Calculations on a short-circuited metal-insulator-metal stack (metal: Ir(001), insulator: wurtzite AlN(0001)) (8 cation layers, fcc iridium pseudomorphic to the film, single ferroelectric domain, abrupt junctions) with LDA on r²SCAN+rVV10 geometries (remark: not checked against measurements) yield an out-of-plane electric field E_film (negative if opposed to the polarization P) of 2.7 MV/cm.

With ωB97M-V/SMD//B3LYP-D4, we obtain for the second transition state in the aqueous oxidation of the Si-H bond of Si(SiH3)3-H (a cluster model of silicon) by H2O2 with NH3 (3 further explicit waters, etchant at 1 mol/L, its parts already together, multistep oxidation; at this point: H-O forms, Si-H breaks and O-O breaks) (remark: probably too high, as this functional overestimates saddles with a long O-O bond) a Si–H(leaving group) Wiberg bond index of 0.61, a central Si atomic charge (IAO) of 0.35 e and an IAO charge on the leaving H of -0.08 e.

With LAK on r²SCAN geometries, we obtain for an In atom (neighbours O at 2.05, 2.08, 2.14, 2.15 and 2.18 Å; nearest metal Zn at 3.03 Å; 5.15 Å from the defect) at an O vacancy holding one H (charge 0; as H on metal; the missing O was bonded to 1 Ga and 2 Zn; nearest metals Ga at 1.7 Å, Zn at 1.8 Å, Zn at 1.8 Å, In at 3.1 Å and Zn at 3.5 Å) in amorphous InGaZnO4 of low density (5.24 g/cm³) (remark: a learned potential made the glass; it may ionize in a larger cell; this form is never the stable one in HSE06) a s-projected atomic spin population (PAW sphere) of 0.003 electrons, a np↑ − np↓ within the atomic PAW sphere of 0.002 electrons and a d component of the site-projected spin magnetisation (PAW sphere) of 0.001 electrons.

With GGA-PBEsol, we obtain for an anatase TiO2 supercell of 8 formula units with 2 In and 2 Sb substituting for Ti (most stable ordering identified (P2221), optimized at zero stress, undistorted anatase axes labeled so that a ≤ b, single-domain state at 0 K and fixed strain) (remark: the same calculation in r2SCAN+rVV10 missed its lab check) an effective k value along b over ±1 MV/cm of 21.6, an induced polarisation along the b axis at 1 MV/cm of 1.82 μC cm⁻² and a dielectric energy density at an applied field of 1 MV/cm in the b direction of 0.91 J/cm³.

Calculations on the C–vacancy complex (C_Si–V_Si) in beta-Si3N4 (charge 0, spin 1, about C1 symmetry, nucleus: N with 2 Si at 1.63 to 1.64 Å, 2.97 Å from the atom with the most spin) with r²SCAN on HSE06 geometries (remark: the ground state is unsure; in a test radical the isotropic part was over 25% off the all-electron value) yield a ¹⁴N isotropic hyperfine coupling constant of 9.54 MHz and a nitrogen-14 anisotropic hyperfine parameter (A∥ − a)/2 of 2.73 MHz.

Calculations on one Pd atom adsorbed on 6% biaxially tensile-strained free-standing pristine monolayer h-BN with RPBE on r²SCAN+rVV10 geometries (remark: not checked against measurements) yield a permeation barrier across the sheet, referenced to the landing site of 4.88 eV.

With PBE0-D3(BJ)//ωB97X-D3(BJ), we obtain for gaseous YCl2(OEt) (name: dichloro(ethoxo)yttrium) (remark: not checked against measurements) a vertical ionization energy of 9.98 eV, an adiabatic ionization energy of 9.33 eV, an EA_vert of 0.98 eV, an adiabatic electron affinity of 1.13 eV and an anion vertical detachment energy of 1.32 eV.

Calculations on a slab model of the orthorhombic Pca21 Hf0.5Zr0.5O2 (011) surface (free-standing, 6 cation layers) (P ∥ c, alternating Hf/Zr planes, 1 × (OH⁻ on the P+ face, H⁺ on the P− face) adsorbed per 37 Å²) with r²SCAN+rVV10 (remark: not checked against measurements) yield a CN_eff (cation layer 1 from the polarization's positive face) of 5.6, a CN_eff (cation layer 2 from the polarization's positive face) of 6.5, a CN_eff (cation layer 3 from the polarization's positive face) of 6.8, a CN_eff (cation layer 4 from the polarization's positive face) of 6.6, a CN_eff (cation layer 5 from the polarization's positive face) of 6.8 and a CN_eff (cation layer 6 from the polarization's positive face) of 5.3.

With DD-PBE0 on HSE06 geometries, we obtain for the N–vacancy complex (N_C–V_Si) in 4H-SiC (4H polytype, charge 0, spin 3/2, on the hexagonal site of C and the quasi-cubic site of Si, about Cs symmetry, nucleus: C with 3 Si at 1.84 Å, with the most spin, mean of 3 alike) (remark: a state with opposed spins is lower; not HSE06's ground state) an A_iso(¹³C) of 32.5 MHz, a ¹³C anisotropic hyperfine parameter b (A∥ = a + 2b) of 20.9 MHz and a ∫(ρ↑ − ρ↓) dV over the atom's Voronoi cell of 0.739 electrons.

With B3LYP-D4/C-PCM with no outer waters, we obtain for Ru(H2P2O7)(H2O)5⁺ (aq) (octahedral, doublet, ligand bound by 1 phosphoryl O, protonated at phosphoryl O ×2; ligand, in any protonation state: pyrophosphate) a bond length from Ru to the ligand's phosphoryl O of 1.992 Å, a length of the shortest Ru–OH₂ bond of 2.018 Å and a d_max(Ru–OH2) of 2.099 Å.

Calculations on an In atom (bonded to 5 O; 3.85 Å from the defect) at an O vacancy (charge +2; the missing O was bonded to 3 In; nearest metals In at 2.5 Å, In at 2.5 Å, In at 2.5 Å, In at 3.3 Å and Zn at 3.4 Å) in amorphous In-Ga-Zn-O (In:Ga:Zn = 2:1:2) with HSE06 on r²SCAN geometries (remark: such values missed their lab check, which had only other elements; a learned potential made the glass; includes a lasting rearrangement of the glass) yield a ¹¹⁵In quadrupolar coupling constant C_Q of -297 MHz.

With ωB97M(2)//PBE0-D3(BJ), we obtain for the gas-phase reaction SiMe3Et → SiMe2Et + Me a bond dissociation enthalpy, ΔH_298 of 392.6 kJ/mol.

With optB88-vdW//rev-vdW-DF2, we obtain for OH* on Mo(110) with C5H5 preadsorbed at 2.3 nm⁻² (in-plane cell area 1.75 nm²) (remark: the same calculation in rev-vdW-DF2 missed its lab check on clean surfaces; the clean surface's cell may differ in width) an adsorption energy relative to that on the clean surface (positive = destabilized) of 0.11 eV.

Calculations on the H-elimination step cyclo[CH2CH2CH2CH2CH2]* → cyclo[CH2CH2CH2CH2CH]* + H* on an Ir(211) slab with r²SCAN+rVV10//rev-vdW-DF2 (remark: not checked against measurements) yield a reaction energy at infinite separation of the adsorbed species of -1.02 eV.

Calculations on Ir at an interstitial site in diamond cubic Si (charge 0, spin 1/2, about Cs symmetry, nucleus: Si with 4 Si at 2.33 to 2.53 Å and 1 Ir at 2.38 Å, 4.69 Å from the atom with the most spin) with DD-PBE0 on HSE06 geometries (remark: the isotropic part lacks core polarization) yield a ²⁹Si a_iso of -10.3 MHz and a b(²⁹Si) (A∥ = a + 2b) of -14.6 MHz.

Calculations on the (111) intrinsic stacking fault in a random fcc Ag0.917Sn0.083 alloy (no solute enrichment or depletion) with RPBE on r²SCAN geometries (remark: the same calculation in r2SCAN missed its lab check) yield a stacking fault energy of 1.4 mJ/m².

Calculations on a Cu-for-Ti substitution in TiC in Fm-3m, no. 225 with r²SCAN (remark: not checked against measurements) yield a dissolution energy of Cu with elemental bulk Cu and Ti as reference states of 6.60 eV.

With r²SCAN, we obtain for Sb substituting for Ti at the I2 intrinsic stacking fault on (0001) in Ti in P63/mmc, no. 194 a nearest-neighbour distance of Sb at the site closest to the fault plane of 2.919 Å, a shortest interatomic distance to Sb at a site far from the fault of 2.906 Å and a relaxation volume far from the fault of 2.5 Å^3.

With harmonic transition-state theory on r²SCAN+rVV10//rev-vdW-DF2, we obtain for CH3NCCH(ads) → CH2NCCH(ads) + H(ads) on the Ru(10-11) surface (remark: the same calculation in rev-vdW-DF2 missed its lab check on barriers) a 200 °C forward rate constant, log10(k/s⁻¹) of 6.0, a 300 °C forward rate constant, log10(k/s⁻¹) of 7.2, a 400 °C forward rate constant, log10(k/s⁻¹) of 8.0 and a log10 of the backward rate constant in site⁻¹ s⁻¹ at 300 °C and unit coverages of 6.2.

Calculations on a Zn atom (bonded to 4 O at 1.94 to 2.00 Å) in amorphous In-Ga-Zn oxide (In:Ga:Zn = 5:1:3) (defect-free, quenched sample 3) with r²SCAN (remark: such values missed their lab check; a learned potential made the glass) yield a ⁶⁷Zn quadrupolar coupling constant C_Q of 12.3 MHz and an electric-field-gradient (EFG) asymmetry η of 0.89.

With HSE, we obtain for Ag on Hf's site in monoclinic HfO2 in P21/c (net spin 0 μB at charge -1 and 1 μB at charge -2) (remark: the host also self-traps holes; such barriers missed their lab check, and real ones can be far lower) a classical activation energy for hole capture at charge -2, from the CC diagram of 0.27 eV and an activation barrier for capture of a hole at charge -2, Marcus model of 0.17 eV.

With PBEsol ΔSCF on r²SCAN+rVV10 geometries, we obtain for a surface Ru atom (bonded to 6 Al and 4 Ru, and to N of the adsorbate; 0.2 Å above the adsorbate-free surface's top heavy atom) beside intact adsorbed HNMe2 on bare RuAl(110) (coverage 1.00 per nm²) (remark: its lab check passed, but had no case like this) a Ru 3d5/2 core-level shift with respect to the substrate line of 0.22 eV.

With r²SCAN on r²SCAN+rVV10 geometries, we obtain for a Cl atom (bonded to Ti of the surface) of reacted SiMe3Cl (split into C3H9Si (on N and Ti) and Cl (on Ti)) on clean TiN(100) surface (surface concentration Γ = 0.86 nm⁻²) (remark: other products may be lower) an initial-state Bader charge of Cl (no core hole) of -0.74 e, a q_Bader(Cl) with the core hole (hole charge included) of -0.03 e and an adsorbate Bader electron gain in the core-hole state (overstates charge transfer) of 0.35.

With HSE06 (relaxed in HSE06), we obtain for O at an interstitial site in amorphous In-Ga oxide (In:Ga = 2:1 at. ratio) (site whose q = 0 relaxed structure is a peroxide, In–O distances 2.14 and 2.15 Å to one O and 2.27, 2.28 and 2.63 Å to its partner) (remark: a learned potential made the glass; not checked against measurements, and a related check on crystals missed; the RPA puts such levels lower in energy; one site in one model; includes a lasting rearrangement of the glass) an Ec − ε(2-/0) of 0.54 eV.

Calculations on AlH(CH3)2F* dissociation to AlH(CH3)2* + F* on the IrAl(110) surface exposing both Al and Ir with RPBE//rev-vdW-DF2 (remark: a bond is so stretched that an adsorbate may be little more than its pieces) yield an Ea from the adsorbed reactant of 0.95 eV.

With rev-vdW-DF2, we obtain for an ordered monolayer of the thiol C10H5F17S (R-SH → RS* + ½ H2, R = 1H,1H,2H,2H-perfluorodecyl) on bare (110)-oriented tantalum surface (areal density 2.61 nm⁻², 1-molecule supercell) (remark: this kind of calculation missed its lab check) a monolayer thickness d between the uppermost atoms of the uncoated substrate and of the molecules, neglecting H of 11.1 Å.

With r²SCAN ΔSCF on r²SCAN+rVV10 geometries, we obtain for a Ru atom (bonded to H and 10 C) of intact adsorbed (2,4-dimethylpentadienyl)(ethylcyclopentadienyl)ruthenium on dehydrated amorphous SiO2 with strained, exposed Si sites and 1.4 free OH/nm² (surface concentration Γ = 0.69 nm⁻²) (remark: its lab check passed, but had no case like this; one small patch, and a learned potential made the glass; the surface is metastable, as it has a lower form; its calibration, in a metal, may not carry over; less sure for a transition metal in a compound) a Ru 3d5/2 binding energy (referenced to the vacuum level of the adsorbate-free surface, calibrated to one measured line) of 287.58 eV.

With r²SCAN ΔSCF on HSE06 geometries, we obtain for a Si atom (bonded to 1 O at 1.61 Å and 3 C at 1.84 to 1.98 Å; 2.2 Å from the defect's centre; 0.2 Å into the 4H-SiC from the interface at the C face (000-1) of 4H-SiC) at interstitial C (charge +2; 2.3 Å into the 4H-SiC from the interface at the C face (000-1) of 4H-SiC) in a stack of 4H-SiC slab with SiO2-covered polar surfaces (remark: atoms' shifts narrowly missed their lab check; one small model of the interface; the frozen core made Si's shifts 12% too large in test molecules) a defect-induced shift in the Si 2p binding energy of the same atom of 2.20 eV.

With ωB97X-D3(BJ), we obtain for the gas-phase reaction Si(OCH3)3(CH2CH2CH3) + Si(OH)(CH3)(OSiH3)2 → Si(CH3)(OSiH3)2(OSi(OCH3)2(CH2CH2CH3)) + CH3OH (second reactant: a molecular model of a silanol beside a methyl; surface modeled: a low-k organosilicate) a ΔS of reaction at 1 bar and 298 K of -59.2 J/(mol K) and a reaction zero-point energy change ΔE_ZPE of 4.2 kJ/mol.

With r²SCAN+rVV10//rev-vdW-DF2, we obtain for the reaction iPr-dad* → CH3CH(CH3)NCHCNCH(CH3)CH3* + H* on Si-terminated CoSi2(111) (iPr-dad: 1,4-diisopropyl-1,4-diazabutadiene) (remark: the same calculation in rev-vdW-DF2 missed its lab check; the barrier may be too low, as DFT didn't follow the whole path) an Ea from the adsorbed reactant of 0.65 eV and an apparent activation barrier, referenced to the gas-phase reactant of -2.41 eV.

Calculations on In-doped SiGe (F-43m, 7.3×10²⁰ cm⁻³, 3.12% of Ge sites substituted) (long-range-ordered alloy, regularly spaced neutral dopants, constrained to the pristine r2SCAN cell, no SO coupling) with r²SCAN (remark: not checked against measurements) yield a Fermi level position below the valence band maximum of the undoped host at the same hole concentration with a jellium background of 0.295 eV.

With GGA-PBEsol, we obtain for Bi2Te3-type In2Te3 in R-3m (r2SCAN structure) (remark: without dispersion, so weakly bound layers or chains may lie too far apart) a specific Sharvin conductance, (0001) plane of 0.213 ×10¹⁵ S/m², a specific Sharvin conductance, (10-10) plane of 0.132 ×10¹⁵ S/m², a specific Sharvin conductance, (11-20) plane of 0.131 ×10¹⁵ S/m² and a specific Sharvin conductance, (10-11) plane of 0.135 ×10¹⁵ S/m².